According to r2SCAN+rVV10, Hg$_3$AlAsSF$_4$ in P3m1, no. 156 has a formation energy per atom of -1.87 eV per atom.

At the r2SCAN+rVV10 level, Cs$_2$AuH$_2$ in P2$_1$/m, no. 11 shows a V/N of 30.8 Å^3/atom.

At the r²SCAN level, Mo$_2$GeC in R-3m, no. 166 shows a formation energy per atom of -0.01 eV per atom.

At the HSE level, chalcopyrite CuAlTe$_2$ shows a computed electronic band gap of 2.20 eV. When CuAlTe2 (I-42d) is measured, the band gap is 2.06 eV (chalcopyrite, 300 K).

According to r2SCAN+rVV10, In$_{25}$Se$_{24}$ in P-31m, no. 162 has a magnetic moment per atom of 0.00 Bohr magnetons per atom.

At the GGA-PBEsol level, CsSc$_2$OTe$_2$ in P4/mmm, no. 123 shows a modulus of rigidity (G) of 28 GPa and a Young's modulus E of 68 GPa.

At the r²SCAN level, YSc$_2$O$_4$(001) in Cmcm, no. 63 shows a surface energy of 1.39 J m-2.

According to r²SCAN, rocksalt YTe(100) in Fm-3m, no. 225 has a work function φ of 3.21 eV.

According to r²SCAN, CaRh in Pm-3m, no. 221 has a V/N of 19.5 Å^3/atom.

At the r²SCAN level, WCoSi in Ama2, no. 40 shows a V/N of 11.9 Å^3/atom.

At the r2SCAN+U level, Mn$_2$In$_2$O$_7$ in Fd-3m, no. 227 shows a formation energy per atom of -1.91 eV per atom.

At the r²SCAN level, Ca$_6$Y$_2$O$_9$ in P-3m1, no. 164 shows a magnetic moment per atom of 0.00 Bohr magnetons per atom.

At the r²SCAN level, Mg$_2$Zn(CN$_2$)$_3$ in R-3c, no. 167 shows a density of 3.01 g/cc, an energy relative to competing phases of 20 meV/atom and a cohesion energy of 5.24 eV per atom.

At the r²SCAN level, CuInMo2O8 in C2/c shows a magnetic moment per atom of 0.00 Bohr magnetons per atom.

At the r²SCAN level, the (100) Ag20Bi3RuF32 surface in I-4, No. 82 shows a surface energy of 0.46 J m-2.

At the r²SCAN level, Zr$_4$Hg$_2$C$_3$ in P-3m1, no. 164 shows a V/N of 16.3 Å^3/atom.